Calculated properties

## clean W(110), MoO2Cl2 adsorbed on a full inhibitor layer of bis(dimethylamino)dimethylsilane (bound by SiMe2(NMe2)2 → SiC4H12N* + C2H6N*; 1.3 per nm²), cell footprint 1.48 nm²
r2SCAN+rVV10 results
shortest distance from the molecule's O to the surface's W: 2.08 Å
shortest distance from the molecule's Mo to the surface's W: 2.65 Å
height of the precursor's Mo above the undisturbed layer's top heavy atom: -1.5 Å
net Bader charge of the adsorbed molecule: -2.35 e